First-principles data

crystal, space group, functional, volume [Å^3/atom]
K2LiCoF6, Immm, r2SCAN+U, 13
Ba2SrGe2, P4/mbm, DFT-r2SCAN, 36